Calculated properties

SnS-type PbGeSSe monolayer in which Ge and S sit on the upper side and Pb and Se on the lower side, relaxed from a polar start by r2SCAN+rVV10 (remark: not checked against measurements; another form is lower than the polar one) → Pb-S bond length (5-coordinated Pb) 2.66 Å, distance from 5-fold coordinated lead to the nearest selenium atom 2.86 Å, maximum Pb-Se distance for Pb with 5 neighbors 3.22 Å, distance from 5-fold coordinated germanium to the nearest sulfur atom 2.52 Å, maximum Ge-S distance for Ge with 5 neighbors 3.61 Å, Ge-Se bond length (5-coordinated Ge) 2.53 Å